Ge2 Mg2 Ni1 Ru1 (space group Ibam) by r2SCAN => real part of the dielectric function at 633 nm -0.81, imaginary part of the dielectric function at 633 nm 15
CaCuP2O7 (space group P21/c) by r2SCAN => energy offset ΔE to the next same-spin valence band 0.02 eV
Rb3Ca2USe6 (space group C2/m) by r2SCAN+rVV10 => shortest U–Se bond length 2.78 Å, shortest Ca–Se bond length 2.96 Å, shortest Rb–Se bond length 3.37 Å
Zr13Pt2 (space group P-1) by r2SCAN => zirconium 4d occupation number per atom 3.1, centroid of the occupied Zr 4d PDOS (EF = 0) -1.48 eV, platinum 5d occupation number per atom 8.8, centroid of the occupied Pt 5d PDOS (EF = 0) -4.18 eV
Al1 Co1 Cu1 Ni1 (space group F-43m) by r2SCAN => electronic DOS at the Fermi energy 0.39 per eV per atom
ordered Rb1.5Na0.5CeTe3 (space group C2/m) by r2SCAN shifted to the HSE06 gap with spin–orbit coupling => refractive index along the b axis at 589 nm 2.56, RI at 589 nm (along a) 2.59, refractive index at 589 nm normal to the ab plane 2.61
Mg2Ag7Al2 (space group Imm2) by r2SCAN => Bader volume averaged over Mg sites 6.0 Å³, Bader volume averaged over Ag sites 22.2 Å³, Bader volume averaged over Al sites 11.9 Å³
In1 Se3 Si1 (space group P-31m) by r2SCAN+rVV10 shifted to the HSE06 gap => RI at 589 nm (polarization ⊥ c) 3.29, refractive index at 589 nm for light polarized along c 2.95
Ag8 Sr1 Te6 (space group R-3) by r2SCAN+rVV10 => ρλ figure of merit along the worst transport axis 45.5 ×10⁻¹⁶ Ω m²
BaTiRuO6 (space group P312) by r2SCAN => volume per atom 14.7 Å3/atom
As1 Fe1 Ta1 (space group Pnma) by r2SCAN => Bader volume averaged over Ta sites 14.1 Å³, Bader volume averaged over Fe sites 11.3 Å³, Bader volume averaged over As sites 16.4 Å³
K1 La2 S3 (space group P63/mmc) by r2SCAN+rVV10 => volume per atom 27.4 Å3/atom
Mo1 Na4 O5 (space group I4) by r2SCAN => me* (DOS) 24 m_e, effective DOS Nc (T = 300 K) 2.9e+21 cm⁻³, ΔE to next CB 0.24 eV, hole effective mass 18 m_e, density-of-states mass md* for holes 19 m_e, effective valence band density of states (300 K) 2.1e+21 cm⁻³
Bi1 Hf1 Mg14 (space group P-6m2) by r2SCAN => shortest Mg–Hf bond length 3.10 Å, minimum Mg–Mg interatomic distance 3.12 Å, shortest Mg–Bi bond length 3.19 Å
Sc6FeRh5 (space group Immm) by r2SCAN (remark: metallic, and in good metals electrons carry most of the heat) => Pugh's ductility index (B/G) 2.13, compressional wave velocity 5.66 km s⁻¹, transverse wave speed cT 3.04 km s⁻¹, Debye sound velocity vD 3.39 km s⁻¹, characteristic Debye temperature Θ 399 K, amorphous limit of the lattice thermal conductivity 1.0 W/m·K
Ge4 La1 Pd6 (space group P-6m2) by r2SCAN => principal component of the electric field gradient at the lanthanum site -4.54 ×10²¹ V/m², ηQ(La) 0.00, La quadrupolar coupling constant CQ (absolute value) 22.6 MHz, highest NQR transition frequency for La 4.84 MHz